First-principles data

With r2SCAN shifted to the HSE06 gap, we obtain for Pm4N2S3 (C2/m) a refractive index at 589 nm (at 62° from c) of 2.60, a refractive index at 589 nm (at 23° from a) of 2.62 and a refractive index at 589 nm (along b) of 2.64.

Calculations on C21H18Si (P-1) with r2SCAN+rVV10 shifted to the HSE06 gap yield a refractive index at 589 nm (at 36° from b) of 1.73, a refractive index at 589 nm (at 32° from a) of 1.83 and a refractive index at 589 nm (at 37° from c) of 1.95.